First-principles data

Cd2ZnSSe2 (100) surface (I-4m2), 6.3 Å film | r2SCAN+D3(BJ) | conduction band minimum below the vacuum level 3.85 eV
diamond-cubic Ge (111) surface (Fd-3m), 13.1 Å film, hydrogen-capped | DFT (r2SCAN) | conduction band minimum below the vacuum level 3.86 eV
monoclinic ZnWO4 (010) surface, 11.4 Å film | DFT-PBEsol | conduction band minimum below the vacuum level 4.20 eV
GaAl3PAs3 (010) surface (Cm), 6.0 Å film | HSE06@PBE | conduction band minimum below the vacuum level 4.77 eV